Compound, Space group, System, Theory, Remark, Result
adsorbed Rh atom on fcc-Rh(111), -, unreconstructed surface, PBEsol, the same calculation in r2SCAN missed its lab check, "migration energy barrier 0.20 eV; activation energy of diffusion, formation plus migration 1.86 eV"
Ru, -, "v(Ru)-mediated Co(Ru) diffusion, path: the lowest for long-range travel", PBEsol, -, migration energy barrier 2.08 eV
rutile SnO2, P42/mnm, "Co migration by the interstitial mechanism, path: the lowest for long-range travel along one line, charge +2", r2SCAN, not checked against measurements, migration energy barrier 0.22 eV; migration volume (positive if pressure raises the barrier) 1.6 Å³
sinoite (Si2N2O), -, "migration of the B interstitial, path: the lowest for long-range travel within one plane, charge -1", HSE06, not checked against measurements, migration energy barrier 3.42 eV; migration volume (positive if pressure raises the barrier) -2.7 Å³; rate of change of the diffusion barrier with equibiaxial tensile strain in the (001) plane 138 meV/%; strain derivative of the migration barrier for uniaxial stress along [100] (tensile strain positive) 39 meV/%
TiN, Fm-3m, migration of the Au interstitial, r2SCAN, not checked against measurements, "3D migration barrier 1.44 eV; solution energy at the highest saddle point, relative to bulk Au 13.83 eV; ΔE (true interstitial − most stable form, on a host atom's site) 1.15 eV; direct interstitial hopping barrier (no intermediate substitutional configuration) 0.29 eV"
Ru adatom on CsCl-structured RuSi(111) with Si termination, -, "most stable termination, unreconstructed", RPBE, the same calculation in r2SCAN missed its lab check on pure metals' adatoms; this ideal face wouldn't be stable in equilibrium, "migration energy barrier 1.92 eV; total activation energy of diffusion (E_form + E_mig), stoichiometric crystal at 300 °C 2.94 eV"
Cu adatom on Al-terminated D513 Cu2Al3(0001), -, outermost atoms shifted to the lowest-energy configuration found without enlarging the as-cut cell, RPBE, the same calculation in r2SCAN missed its lab check on pure metals' adatoms; this form of the face wouldn't be stable in equilibrium, migration energy barrier 0.96 eV
CoSi2, Fm-3m, "vacancy-assisted Ti migration, on the Co sublattice, in a pair with one Co vacancy", PBEsol on r2SCAN geometries, not checked against measurements; an upper bound; activation energies built on it missed their lab check, "3D migration barrier 2.57 eV; E_saddle,max (solute hops) − E_min (solute–vacancy pair) 1.82 eV"
Nb2N, P-31m, "Ag migration by the vacancy mechanism, on Nb's site, paired with a vacancy of Nb", r2SCAN, not checked against measurements; activation energies built on it missed their lab check, "migration barrier within the (001) plane 3.37 eV; upper bound on the barrier to 3D long-range migration, E_m 3.73 eV; E_saddle,max (solute hops) − E_min (solute–vacancy pair) 0.86 eV"
TiSi2, Fddd, "migration of the Mn interstitial, c > b > a", optB86b-vdW on r2SCAN geometries, not checked against measurements, "3D migration barrier 0.82 eV; solution energy at the highest saddle point, relative to bulk Mn 2.72 eV"
Mo2C, Pbcn, "vacancy-assisted W migration, replacing molybdenum, paired with a molybdenum vacancy, with a < c < b", optB86b-vdW on r2SCAN geometries, not checked against measurements; activation energies built on it missed their lab check, "migration barrier within the (010) plane 2.71 eV; upper bound on the barrier to 3D long-range migration, E_m 2.97 eV; E_saddle,max (solute hops) − E_min (solute–vacancy pair) 2.71 eV"
V2AlC, P63/mmc, migration of the Ru interstitial, r2SCAN, not checked against measurements, "migration barrier within the (001) plane 0.42 eV; upper bound on the barrier to 3D long-range migration, E_m 6.32 eV; solution energy at the highest saddle point, relative to bulk Ru 3.38 eV"
NiAl, Pm-3m, "Pd migration by the vacancy mechanism, on Ni's site, paired with a vacancy of Ni", r2SCAN, not checked against measurements; an upper bound; activation energies built on it missed their lab check, "3D migration barrier 2.76 eV; E_saddle,max (solute hops) − E_min (solute–vacancy pair) 2.57 eV"
VSi2, P6222, missing Si atom (Va(Si)), r2SCAN, this method missed its lab check on diffusion in compounds, "E_m in the basal plane 0.62 eV; activation energy for diffusion in the basal plane (formation + migration), stoichiometric crystal at 300 °C 2.78 eV; migration energy E_m (∥ c) 0.81 eV; E_a of diffusion along [001], formation energy included, stoichiometric material at 300 °C 2.97 eV"
alpha-quartz SiO2, P3221, "migration of the Be interstitial, path: the lowest for long-range travel along one line, charge +2", r2SCAN, not checked against measurements, "migration energy barrier 0.50 eV; migration volume (positive if pressure raises the barrier) -2.2 Å³; rate of change of the diffusion barrier with equibiaxial tensile strain in the (001) plane 5 meV/%; minimum strain derivative of the migration barrier over orientations, uniaxial stress along [100] (tensile strain positive) -8 meV/%; largest (most positive) strain coefficient of the migration energy among orientations, under uniaxial tension along [100] 9 meV/%"
cubic TiC, -, "migration of the F interstitial, path: the lowest for long-range travel", PBEsol, not checked against measurements, migration energy barrier 4.88 eV